Computed values

Compound	Symmetry	System	Functional	Remark	Result
WMo₃S₈	Imm2, #44	-0.75% (010) biaxial strain	PBE+D3(BJ)	-	strain energy per atom 1.955 meV per atom; mean in-plane stress σ∥ (positive = tensile) -2.220 GPa
TaNbN2	P-6	+1.5% shear strain between [11-20] and [1-100]	MACE-MPA-0 (machine-learned potential)	-	strain energy per atom 0.632 meV per atom; shear stress 1.204 GPa
beta-Sn₃N₄	-	-4.5% [0001] uniaxial strain	PBEsol	doubtful	strain energy per atom 25.06 meV per atom
NiFe	Cm, #8	+1% (001) biaxial strain	PET-OMat-S (machine-learned potential)	-	strain energy per atom 1.517 meV per atom; mean in-plane stress σ∥ (positive = tensile) 2.120 GPa
MnWCoNi	Fmmm, #69	+1.5% (001) biaxial strain	optB86b-vdW	doubtful: it includes the strain energy of another functional's geometry	strain energy per atom -8.910 meV per atom
C15 RbBi₂	-	(001) biaxial strain, ε∥ = +2%, ε⊥ = 0	PBE	-	strain energy per atom 4.833 meV per atom; mean in-plane stress σ∥ (positive = tensile) 1.073 GPa
CuPt-ordered In₂AsSb	-	sheared by +2.4% between the [11̄00] and [112̄0] axes	PET-MAD-S 1.6 (machine-learned potential)	-	strain energy per atom 1.129 meV per atom; shear stress 0.524 GPa
HfZrO4	P-4m2	+3.6% shear strain between [001] and [110]	AM05	-	strain energy per atom 1.075 meV per atom; shear stress 0.919 GPa